1. PbSnSe2 (R-3m): DFT-PBE lattice parameter a 4.333 Å, unit-cell edge length c 21.25 Å, crystallographic density Dx 6.979 g cm⁻³, average nearest-neighbor distance 3.049 Å, separation of the closest pair of atoms 3.032 Å
2. NbSiAs (P4/nmm), (100) facet, film thickness 8.8 Å: DFT-PBE average nearest-neighbor distance 2.585 Å, extent of the slab's atomic coordinates along the surface normal 7.008 Å, separation of the closest pair of atoms 2.453 Å
3. titanium dioxide (P42/nmc): GW (G0W0@PBEsol) calculated E_gap 3.9 eV [lab value: TiO2 (anatase, I41/amd): band gap 3.2 eV (bulk)]
4. Sb4S3Te3, Sn_Sb (site 2 of 2) in a sheet, site fraction 1/8: SCAN (remark: doubtful: it includes the strain energy of another functional's geometry) substitutional energy 0.0 eV